1. PbHgIn2Te4 (space group I222): hybrid DFT (HSE06) calculated band gap 0.00 eV